We ran PET-OMat-S (machine-learned potential) on ordered LiSe<sub>0.5</sub>S<sub>0.5</sub> (P6<sub>3</sub>mc, hexagonal) and found that its volume is 17.9 Å³/atom.
We ran PET-OMat-S (machine-learned potential) on Hf<sub>2</sub>NiSi<sub>4</sub>Ti (Pm, monoclinic) and found that its volume is 15.7 Å³/atom.
When Al<sub>5</sub>InN<sub>6</sub> (C2/m, monoclinic) is calculated with PET-OMat-S (machine-learned potential), the volume is 9.2 Å³/atom.
We ran PBE+D3(BJ) on PtSe<sub>4</sub>Sn (C2/m, monoclinic) and found that its volume is 22.8 Å³/atom.